DFT results

- dissociation of adsorbed CH₃OH into adsorbed CH₂OH and H on (CH₃)₃CN-precovered Mo(321) (3.0 (CH₃)₃CN per nm²), slab cell with a surface area of 1.67 nm²: harmonic transition-state theory on rev-vdW-DF2 (remark: this method missed its lab check on clean surfaces' barriers; the layer has a lower arrangement that the search missed; the layer rearranges into a higher form than its reference, and a lower one may exist; the search may have missed a lower arrangement of the layer; any barrier to entering the layer is left out) log10 of the reaction probability per collision from the gas (300 °C, if the layer doesn't block it) -3.2
- reaction Ru(dmpd)2* → Ru(CH3C(CH)CHC(CH2)CH3)(dmpd)* + H* on Ru(10-15) precovered with 11.8 H per nm², 1.69 nm² cell, dmpd: 2,4-dimethylpentadienyl: harmonic transition-state theory on RPBE//rev-vdW-DF2 (remark: may be too fast, as any rise to the separated fragments isn't counted) log10 of the reaction probability per collision from the gas (300 °C, if the layer doesn't block it) -16.1
- RhCl(CO)₂* → RhCl(CO)* + CO* on C₂H₅/Rh(111) (C₂H₅ precoverage = 5.0 nm⁻²), slab cell with a surface area of 1.01 nm²: harmonic transition-state theory on optB88-vdW//rev-vdW-DF2 (remark: the same calculation in rev-vdW-DF2 missed its lab check on clean surfaces' barriers; the saddle has no imaginary mode on a rigid slab; may be too fast, as any rise to the separated fragments isn't counted) log10 of the reaction probability per collision from the gas (300 °C, if the layer doesn't block it) 0.0
- dissociation of Ir(CH₂CHCH₂)₃* into Ir(CH₂CHCH₂)₂* and CH₂CHCH₂* on the Ir(111) surface precovered with CH₂CHCH₂ at 3.1 nm⁻², slab cell with a surface area of 1.61 nm²: harmonic transition-state theory on rev-vdW-DF2 (remark: this method missed its lab check on clean surfaces' barriers; any barrier to entering the layer is left out; may be too fast, as any rise to the separated fragments isn't counted) log10 of the reaction probability per collision from the gas (300 °C, if the layer doesn't block it) -1.5
- SiH₂Cl₂* → SiHCl₂* + H* step on CsCl-type RuSi(110) with Ru/Si termination and 16.5 Ru atoms nm⁻² of precoverage, slab cell with a surface area of 0.97 nm²: harmonic transition-state theory on RPBE//rev-vdW-DF2 (remark: the surface itself rearranges; the program warned about an electronic state; no saddle was found on the path; further bonds break past the saddle) log10 of the reaction probability per collision from the gas (300 °C) -5.9